Calculated properties

| Crystal | Space group | Method | Bulk elastic modulus [GPa] |
|---|---|---|---|
| LaScH2I4 | C2/m | PET-MAD-S 1.6+D3(BJ) (machine-learned potential) | 25 |
| SrCaGe | P4/nmm | r2SCAN meta-GGA | 34 |
| AuCuNi3Sn2 | Cm | DFT (PBEsol) | 129 |
| La3Zn2Al | P4/mmm | PET-OMat-S (machine-learned potential) | 46 |